Au₂CuSn₃(10-10) slab (P-3m1), 3.7-Å-thick slab by r2SCAN -> work function 4.49 eV
GeSi₂C₂Sn(100) slab (Imm2), 6.2-Å-thick slab by PBEsol -> work function 4.73 eV
Sb (C2/m), Ge on a lattice site, +0.75% equibiaxial strain parallel to (11-20), Ge doping level 3.12% by PBE (remark: doubtful) -> density of states within about 0.4 eV of the Fermi level 0.250 states/eV per atom
delafossite CuInO2 (R-3m), N substituting for O, 1 in 14 by PBEsol -> lattice constant a 3.295 Å, lattice constant c 17.32 Å, mean distance from the doped site to its nearest neighbour 1.787 Å, change in volume per atom 0.302 %
In₂GaAlO₆ (R3), neutral interstitial Li, 40-site supercell, all Δμ = 0 relative to the elemental phases by revPBE (remark: doubtful: it includes the strain energy of another functional's geometry) -> defect formation energy 0.73 eV
PdCoIr₂Si₈ (Cmmm) by LDA -> mean distance from Ir to its 8 nearest neighbours 2.440 Å
AlGaO₃ (P-1), Al-site Pb, sublattice concentration 1/6 by r2SCAN -> largest spin moment on one atom 0.184 μB
TaMoS₄ (P-6m2), S-site Br (next to 3 Ta), sublattice concentration 1/16 by PBE+D3(BJ) -> density of states within about 0.4 eV of the Fermi level 0.243 states/eV per atom
Ge2SSe3 (C2), P substituting for Se (site 1 of 2), under +2% of biaxial strain in the (100) plane ({001} on the underlying tetragonal axes), 1 in 18 by RPBE (remark: doubtful: it includes the strain energy of another functional's geometry) -> substitution energy 1.41 eV
W₂Mo (P-3m1) by SevenNet-0 (machine-learned potential) -> volume 16.1 Å³/atom
AlBN₂(11-20) slab (R3m), 4.3-Å-thick slab by PBE -> ionization energy 4.79 eV
LaCuOSe(100) slab (P4/nmm), 6.1-Å-thick slab by PBE -> surface energy 0.69 J/m2